Calculated properties

* CSe2 in P4_2/mnm: LDA (remark: doubtful) effective mass of electrons 1.39 mₑ
* CaBNO5 in P3_121: PBEsol effective mass of electrons 1.74 mₑ
* C2N2Te3 in Pnma: r2SCAN+D3(BJ) effective mass of electrons 0.64 mₑ
* ordered Hg0.25Zn0.75S in R3m: AM05 effective mass of electrons 0.15 mₑ
* C16H8N2 in P-1, at 1 GPa: EV93 effective mass of electrons 2.36 mₑ
* beryllium phosphide BeP2 in P2_1/c: r²SCAN (remark: doubtful) effective mass of electrons 0.45 mₑ
* MgPb3Sn2Te6 in P3m1: vdW-DF2 (remark: doubtful) effective mass of electrons 0.18 mₑ
* Bi2Si3O9 in P6_3/m, at 6 GPa: r²SCAN effective mass of electrons 1.02 mₑ
* NaHSe in Ama2: optB88-vdW effective mass of electrons 0.30 mₑ
* BaBiSe2F in P4/nmm, +1.5% uniaxial strain along [110]: GLLB-SC effective mass of electrons 0.18 mₑ
* ordered Mg0.25Hg0.5Zn0.25Te in P-4m2, +0.5% uniaxial strain along [001]: PBEsol effective mass of electrons 0.04 mₑ
* Sr2TeSe2 in I4/mmm: GLLB-SC effective mass of electrons 0.32 mₑ
* lanthanum gold antimonide La3Au3Sb4 in I-43d: r2SCAN+D4 effective mass of electrons 0.30 mₑ
* calcium oxide CaO, -2.4% biaxial strain in the (110) plane: HLE17 effective mass of electrons 0.65 mₑ [lab value: unstrained CaO (phase not stated): electron mass = 0.5 m_e (700 K, Hall mobility)]
* potassium selenide K2Se5 in C2/m, at 4 GPa: LDA effective mass of electrons 0.25 mₑ
* langasite-type Ca3Al3Si2NbO14: WC (remark: doubtful) effective mass of electrons 2.57 mₑ
* monoclinic AgCNS, -1% biaxial strain in the (100) plane: r²SCAN effective mass of electrons 0.73 mₑ
* Ca4Hf3O10 in I4/mmm: PBEsol effective mass of electrons 0.51 mₑ
* cesium calcium manganese telluride Cs2CaMn2Te4 in C2/m, +0.8% biaxial strain in the (010) plane: PBEsol effective mass of electrons 3.37 mₑ
* 4H-SnS2 in P6_3mc: rev-vdW-DF2 effective mass of electrons 0.36 mₑ
* lithium strontium gold oxide LiSr2AuO4 in P4/mmm: r²SCAN effective mass of electrons 1.09 mₑ
* C8H7NO2 in P21: HISS effective mass of electrons 3.47 mₑ
* barium lithium arsenide BaLi4As2 in R-3m, on the lattice of BaLi4Sb2: SCAN+rVV10 effective mass of electrons 0.45 mₑ
* C18H14O2Se2 in P-1: r2SCAN+D3(BJ) (remark: doubtful) effective mass of electrons 1.17 mₑ